Computed values

| compound | space group | system | functional | defect formation energy [eV] |
|---|---|---|---|---|
| Cd3InAlO6 | R3m | neutral Cd vacancy (site 1 of 3), 33-atom cell, from the pure elements | DFT-r2SCAN | 5.4 |